compound	case	theory	remark	result
otherwise H-covered Si(001)-2×1, calculated in a cell of four dimers	reaction Cl* + H* → HCl(g) (recombinative desorption) at neighbouring atoms of two dimers in one row (Si-Cl and Si-H), 1.18 nm² cell	transition-state theory on HSE06-D3(BJ)//r2SCAN+rVV10 with a CCSD(T) cluster correction	r2SCAN+rVV10 missed its lab check on barriers; a lower path may exist; the saddle may be that of another motion	log₁₀ of the first-order rate constant for barrier crossing at 400 °C, in s⁻¹ -9.3; log₁₀ of the first-order rate constant for barrier crossing at 600 °C, in s⁻¹ -3.8; log₁₀ of the first-order rate constant for barrier crossing at 800 °C, in s⁻¹ -0.3; log₁₀ of the first-order rate constant for barrier crossing at 1000 °C, in s⁻¹ 2.1
α-cristobalite SiO₂(101) with single silanols (one OH per surface Si) at 4.9 per nm²	reaction O-H* + Si(nPr)Cl3 → O-SiCl3* + C3H8 (first ligand exchange), 1.63 nm² simulation cell	transition-state theory on ωB97M-V//r2SCAN+rVV10	r2SCAN+rVV10 missed its lab check on barriers	log10 of the rate constant in s⁻¹ from the adsorbed state at 300 °C -6.0; log10 of the rate constant in s⁻¹ from the adsorbed state at 400 °C -3.5
otherwise H-covered Si(001)-2×1 with rebonded SB steps	reaction SiH3CH3(g) → SiH2CH3* + H* (dissociative adsorption) at two neighbouring rebonded atoms at a step's foot (bare Ge and bare Ge), 4.73 nm² cell	transition-state theory on rev-vdW-DF2//r2SCAN+rVV10	r2SCAN+rVV10 missed its lab check on barriers	log10 of the rate constant in s⁻¹ from the adsorbed state at 800 °C 11.2; log10 of the rate constant in s⁻¹ from the adsorbed state at 1000 °C 11.4